First-principles data

We ran r2SCAN on r2SCAN+rVV10 geometries on a Cl atom (in ClMoO2; bonded to Mo) of the adsorbed product of the step O-H* + MoO2Cl2 → O-MoO2Cl* + HCl on Si(100)-(2×1), with one OH and one H on each dimer, and every OH on the same side of the row (coverage 0.85 per nm²) (remark: the product may have lower forms) and found that its ground-state Bader charge of Cl is -0.52 e.
We ran rev-vdW-DF2 on the elementary step C2H5* → CH3* + CH2* on NiAl(110) with mixed Al/Ni termination and found that its d(C–C) at the saddle point for the bond being cleaved is 2.12 Å, its ν‡ (magnitude of the imaginary frequency, fixed slab) is 378 1/cm, its net QTAIM charge on the adsorbate in the transition state is -0.72 e and its zero-point vibrational energy correction to the forward reaction barrier is -0.10 eV.
When CF3 adsorbed on a bare NiSi(010) slab, Pnma convention with the shortest lattice constant along b (undissociated, 0.89 molecules/nm²) is calculated with rev-vdW-DF2 (remark: not checked against measurements; may include a relaxation of the slab itself; the thin slab distorts; the surface is metastable, as it has a lower form; at best metastable, as a reacted form is lower in r2SCAN+rVV10), the E_ads (negative for stable adsorption) is -2.61 eV.
When a single Sb impurity in OSG (SiCOH) with a CH3/Si ratio of 1 (Fermi energy at midgap) is calculated with HSE06 on r2SCAN geometries (remark: not checked against measurements; the glass is a bond-switching model), the charge state with the lowest formation energy is 0.00 e.
When an O atom (bonded to 3 In and 1 Zn; 3.52 Å from the defect) at an O vacancy (charge +2; the missing O was bonded to 1 In and 2 Ga; nearest metals In at 2.0 Å, Ga at 2.6 Å, Ga at 2.7 Å, Zn at 3.1 Å and Zn at 3.3 Å) in amorphous phase of In-Ga-Zn-O with 2:1:1 cation stoichiometry is calculated with r2SCAN (remark: such values missed their lab check; a learned potential made the glass), the NQCC C_Q for ¹⁷O is 1.65 MHz and the quadrupolar asymmetry parameter ηQ is 0.33.
We ran rev-vdW-DF2 on the dissociation of adsorbed AlCl2 into adsorbed AlCl and Cl on Ni(111) (remark: this method puts whole depositions too far uphill) and found that its surface reaction energy ΔE, each adsorbate in its own cell is -0.25 eV.
When an O atom (bonded to 1 In, 1 Ga and 2 Zn; 3.71 Å from the defect) at an O vacancy (charge 0; the missing O was bonded to 1 In and 2 Ga; nearest metals Ga at 1.4 Å, In at 1.7 Å, Ga at 2.9 Å, Zn at 3.3 Å and Ga at 3.4 Å) in amorphous In-Ga-Zn oxide (In:Ga:Zn = 1:2:1) is calculated with HSE06 on r2SCAN geometries (remark: such values missed their lab check; a learned potential made the glass), the NQCC C_Q for ¹⁷O is -3.30 MHz.
When an O atom (bonded to 2 In, 1 Ga and 1 Zn at 1.93 to 2.18 Å) in amorphous In-Ga-Zn oxide (In:Ga:Zn = 4:2:3) (defect-free, quenched sample 1) is calculated with LAK on r2SCAN geometries (remark: such values missed their lab check; a learned potential made the glass), the NQCC C_Q for ¹⁷O is 2.55 MHz.
We ran rev-vdW-DF2 on solid Sc(hfac)3 (molecular crystal, space group P-3, 6 formula units per primitive cell, hypothetical packing copied from the Mo analogue) (remark: this method missed its lab check on differences between like compounds; probably too high, as the crystal has no thermal expansion or disorder; a very soft mode may overstate the entropy and pressure) and found that its entropy change from crystal to vapour at 298 K and a pressure of 1 bar is 336 J/(mol K).
When CCl3O → CCl3 + O (gas phase) (parent molecule: trichloromethoxy radical) is calculated with CCSD(T)//ωB97X-D3(BJ) (remark: not checked against measurements), the dissociation energy at 0 K is 3.58 eV.
We ran r2SCAN+rVV10 on the reaction Hf(NMe2)4 → Hf(NMe2)3* + NMe2* (dissociative adsorption) on clean (-111) facet of monoclinic ZrO2 (A = 1.33 nm² per surface cell) and found that its change in activation energy on including ZPE, with the adsorbed state as the initial state is -0.01 eV, its ZPE correction to the transition state energy, referenced to the separated reactants is -0.02 eV, its ZPE correction to the adsorption energy of the unreacted adsorbed state is -0.01 eV and its ZPE contribution to the overall reaction energy, from the separated reactants to the product is -0.01 eV.
When the reaction O-H* + MoO2Br2 → O-MoO2Br* + HBr at a full inhibitor layer of bis(dimethylamino)dimethylsilane (bound by SiMe2(NMe2)2 + H* → SiC4H12N* + C2H7N; 1.8 per nm²) on amorphous Al2O3 with 7.2 OH per nm² (1.11 nm² cell, gas at 10 Pa) is calculated with transition-state theory on rev-vdW-DF2//r2SCAN+rVV10 (remark: not checked against measurements; an unconfirmed saddle; one patch of a glass that a learned potential made; the slab has a lower form; with estimated vibrations), the log10(r_net / s⁻¹) per site at 250 °C, competing reactions neglected is 0.7, the log10(r_net / s⁻¹) per site at 400 °C, competing reactions neglected is 0.4 and the log10(r_net / s⁻¹) per site at 550 °C, competing reactions neglected is 0.3.
When Si-Si bond cleavage by aqueous HF in the Si(SiH3)(SnH3)(OH)-SiH3 cluster model of SiGeSn (3 additional explicit H₂O, etchant at 1 mol L⁻¹, associative reaction path) is calculated with r2SCAN-D4/SMD//B3LYP-D4 (remark: this method missed its lab check; the change with temperature is unreliable; a structure keeps a stray imaginary mode), the lg(k/s⁻¹) per bond from Eyring theory at 80 °C and c(etchant) = 1 mol/L is -2.9.
We ran transition-state theory on optB88-vdW//r2SCAN+rVV10 on the reaction MoO2Cl2 → MoO2Cl* + Cl* at a full inhibitor layer of methanesulfonic acid (bound by MeSO3H → CH3SO3* + ½ H2; 5.9 per nm²) on clean Mo(110) surface (1.54 nm² supercell, gas pressure 10 Pa) (remark: not checked against measurements; from a constrained structure, not a true saddle; the inhibitors move aside, over an unknown barrier; the top may be a constrained point on the way into the layer; with estimated vibrations) and found that its log10 of the first-order rate constant for reaction of the adsorbed species, in s⁻¹, at 400 °C is 3.5.
When the reaction Si2H6(g) → Si2H5* + H* (dissociative adsorption; Si2H5 goes to the Ge atom and H to the Si atom) at neighbouring atoms of two dimers in one row (bare Si and bare Ge) on clean Si(001)-2×1 (2.36 nm² cell) is calculated with RPBE//r2SCAN+rVV10 (remark: not checked against measurements), the E_ads of the unreacted molecule (negative = bound) is 0.16 eV.
When wurtzite AlN doped with B (16.7% of all cation sites), with the dopants filling adjacent c-planes in sequence (unstressed, Al40B8N48 simulation cell, collective (uniform) polarization switching through a layered hexagonal intermediate structure) is calculated with LDA (remark: not checked against measurements), the barrier height for polarization switching is 336.9 meV per formula unit and the ΔE between final and initial polarization states, E_final − E_initial, with dopants kept on their original sites is -0.1 meV per formula unit.
We ran HSE06 on r2SCAN geometries on an O atom (bonded to 1 Ga and 3 Zn; 3.05 Å from the defect) at an O vacancy holding one H (charge +1; as H on metal; the missing O was bonded to 2 In and 1 Zn; nearest metals Zn at 1.8 Å, In at 2.1 Å, In at 2.1 Å, Ga at 3.3 Å and Zn at 3.5 Å) in amorphous InGaZnO4 quenched at 3 K/ps (remark: such values missed their lab check; a learned potential made the glass) and found that its NQCC C_Q for ¹⁷O is -2.63 MHz.
We ran ωB97M-V//ωB97X-D3(BJ) on the gas-phase dissociation EtPO3H2 → CH2P(O)(OH)2 + CH3 (parent molecule: ethylphosphonic acid) (remark: not checked against measurements) and found that its dissociation energy at 0 K is 3.88 eV.
We ran optB88-vdW//rev-vdW-DF2 on the reaction Ti(NH3)F2* → Ti(NH2)F2* + H* on N/Ti-terminated TiN(100) (remark: the same calculation in rev-vdW-DF2 missed its lab check; the barrier may be too low, as DFT didn't follow the whole path) and found that its energy barrier for the surface reaction from the adsorbed initial state is 0.68 eV.
When a free-standing 1.23 nm thick (100) film of Ag in Fm-3m (6 atomic layers, 300 K, current along [011]) is calculated with PBEsol + non-self-consistent spin-orbit coupling on rescaled r2SCAN geometries (remark: not checked against measurements), the Sharvin conductance per width GSh/W at a Fermi-level offset of -0.2 eV is 13.5 G₀/nm, the Sharvin conductance per width GSh/W at a Fermi-level offset of -0.1 eV is 13.6 G₀/nm, the Sharvin conductance per width GSh/W at a Fermi-level offset of +0.1 eV is 14.2 G₀/nm and the Sharvin conductance per width GSh/W at a Fermi-level offset of +0.2 eV is 14.5 G₀/nm.
We ran LDA on r2SCAN+rVV10 geometries on a shorted capacitor of tetragonal (P4mm) PbTiO3 (001) between Ru-ended RuAl(001) electrodes (17 cation planes thick, ending in TiO2, CsCl-type RuAl strained to fit the film, abrupt single-domain model) (remark: the same calculation in HSE06 missed its lab check; the electrode is strained by up to 8.0%; carriers spilled into the film in r2SCAN+rVV10, so barriers and fields reflect a pinned band edge, not the interface) and found that its electron SBH at the interface on the tail side of the polarization vector is 0.44 eV, its φBn at the interface where P points from the film into the electrode is -0.28 eV, its hole SBH at the interface on the tail side of the polarization vector is 1.16 eV and its Schottky barrier for holes ΦBp (P toward the contact) is 1.88 eV.
When the complex formed by an interstitial H atom and Fe incorporated on the Ga sublattice in hexagonal GaN (charge 0, spin 2, about Cs symmetry, nucleus: Ga with 4 N at 1.93 to 1.95 Å, 3.24 Å from the atom with the most spin, mean of 2 alike) is calculated with HSE06, the ⁶⁹Ga quadrupole coupling constant is -3.33 MHz, the electric field gradient asymmetry parameter is 0.70, the net unpaired spin inside the atomic Voronoi polyhedron is 0.009 electrons, the integrated s spin density inside the atomic PAW sphere is 0.003 electrons, the Np↑ − Np↓ in the atom's PAW sphere is 0.005 electrons and the d contribution to the site's PAW-sphere spin magnetisation is 0.003 electrons.
When an O atom (bonded to 3 In; 3.30 Å from the defect) at an O vacancy (charge +2; the missing O was bonded to 4 In; nearest metals In at 2.2 Å, In at 2.5 Å, In at 2.9 Å, In at 3.0 Å and In at 3.6 Å) in am-In2O3 is calculated with LAK on r2SCAN geometries (remark: such values missed their lab check; a learned potential made the glass), the NQCC C_Q for ¹⁷O is 5.37 MHz.
When a full inhibitor layer of octylphosphonic acid (bound by OctPO3H2 + NH2* → PC8H18O3* + NH3) on amorphous Si3N4 with 4.3 NH2 and 4.3 NH per nm² (1.16 nm² cell, 4.3 molecules per nm²) is calculated with rev-vdW-DF2//r2SCAN+rVV10 (remark: r2SCAN+rVV10 missed its lab check on layers' densities and losses; one patch of a glass that a learned potential made; the slab has a lower form), the layer-averaged reaction energy per molecule is -1.60 eV and the reaction energy for reinstating the most weakly bound molecule in the layer is -1.47 eV.